B1-MgO/B1-ZnO (110) superlattice, 3 and 1 cation planes in turn, stress-free, space group Pmmm, pseudocubic axes a ≤ b, single domain at 0 K and fixed strain
functional: r2SCAN+rVV10 with PBEsol's Born charges and ε∞
remark: not checked against measurements; r2SCAN+rVV10 misses the rise in permittivity seen in real (Be,Mg)O films
out-of-plane dielectric constant between fields of ±1 MV/cm: 11.3
change in cross-plane polarization from 0 to 1 MV/cm: 0.92 μC/cm2
energy storage density (ESD) for a cross-plane field of 1 MV/cm: 0.45 J/cm³

amorphous In-Zn oxide (In:Zn = 5:1), O atom (of a hydroxyl; neighbours Zn at 2.02 Å (which has 4 O), In at 2.18 Å (6 O), In at 2.37 Å (6 O); H at 0.992 Å; 0.99 Å from the defect) at interstitial H (charge +1; as a hydroxyl; nearest metals Zn at 2.4 Å, In at 2.6 Å, In at 2.7 Å, In at 3.0 Å and In at 3.1 Å), 1 eV broadening, energy scale calibrated to ZnO's measured peak
functional: r2SCAN with half a core hole
remark: such values missed their lab check; a learned potential made the glass
leading-edge position of the O K-edge XAS at σ_abs = 0.25 Mb: 533.16 eV
centre of gravity of the oxygen K-edge X-ray absorption spectrum over 528–548 eV: 539.93 eV
O K-edge NEXAFS peak position (1st of 2): 535.9 eV
photon energy of O K-edge absorption peak 2 of 2: 540.1 eV

unsupported (110) nanosheet comprising 6 cationic layers of t-ZrO2 (P42/nmc), 2 adsorbed H2O per face per 26 Å² surface unit cell, indices based on a 3.6 × 3.6 × 5.2 Å unit cell
functional: PBEsol on r2SCAN+rVV10 geometries
remark: the same calculation in r2SCAN+rVV10 missed its lab check; the bare film is only metastable
integral adsorption energy per H2O, starting from the uncovered film (negative for exothermic uptake): -1.748 eV

gaseous TeF2, name: tellurium difluoride
functional: binary-encounter-Bethe (BEB) theory on G0W0 levels//ωB97X-D3(BJ)
remark: not checked against measurements
total electron impact ionisation cross-section at 70 eV: 6.70 Å²
total electron impact ionisation cross-section at 100 eV: 6.72 Å²
total electron impact ionisation cross-section at 200 eV: 5.64 Å²
total electron impact ionisation cross-section at 500 eV: 3.49 Å²
total electron impact ionisation cross-section at 1000 eV: 2.16 Å²